Simulation summary

With r2SCAN meta-GGA, we obtain for indium tin oxide (In2SnO5) [Pnma, no. 62] a modulus of elasticity in shear of 64 GPa and a Young's modulus of 173 GPa. Calculations on the (100) facet of SrAl4 intermetallic [I4/mmm, no. 139] with r2SCAN meta-GGA yield a γ_surf of 0.85 J/m². With r2SCAN+rVV10, we obtain for barium palladium silicide (BaPd3Si) [Imma, no. 74] a modulus of elasticity in shear of 28 GPa and a Young's modulus of 77 GPa. With r2SCAN+U, we obtain for the (100) facet of aluminum vanadium oxide (AlV3O9) [C2/c, no. 15] (on: cation) an adsorption energy for H2O bound to a cationic metal or metalloid centre of -1.42 eV, an adsorption energy for NH3 bound to a cationic metal or metalloid centre of -1.72 eV and a ΔΔE_ads(H2O − NH3) at a metal/metalloid ion site of 0.31 eV. Calculations on the (010) surface of InGaAlSb3 [Imm2] with r2SCAN+rVV10 yield a γ_surf of 0.65 J/m². With r2SCAN meta-GGA, we obtain for NiCd intermetallic [Fd-3m, no. 227] a modulus of elasticity in shear of 42 GPa and a Young's modulus of 112 GPa. Calculations on the (110) surface of Gd3Ni6Al2 [Im-3m] with r2SCAN meta-GGA yield a γ_surf of 1.43 J/m². Calculations on potassium magnesium phosphide (KMgP) [P4/nmm, no. 129] with the study of doping limits (r2SCAN+rVV10, against HSE06's band edges) yield an n-type pinning energy below the CBM of 0.00 eV, a lowest Fermi level attainable by p-type doping, referenced to the VBM of -0.34 eV and a lower of the n-type and p-type doping limits of -0.34 eV. Calculations on strontium manganese iridium oxide (Sr24MnIr7O48) [P-1, no. 2] with r2SCAN meta-GGA (remark: the magnetic order is undecided) yield a maximum on-site magnetic moment of 2.23 μ_B, a magnetisation μ_0M of 0.06 T and an energetic preference for ferromagnetism over the lowest-lying alternative ordering of -12 meV per magnetic atom. With HSE06, as a correction to r2SCAN+rVV10, we obtain for Cu2MgGeSe4(001) [I-42m, no. 121] a HSE06 ionisation potential (IP) for the lowest-energy facet of 5.41 eV and an EA (HSE06) of 3.97 eV. Experimentally, PbPo (Fm-3m) has a density of 9.6 g/cm³ (halite). With optB86b-vdW, we obtain for PbPo [Fm-3m] a mass density of 9.47 g/cm3 and an energy relative to competing phases of -117 meV atom⁻¹. With r2SCAN meta-GGA, we obtain for CeMnSn [C2/m] a V/N of 21.3 Å^3/atom.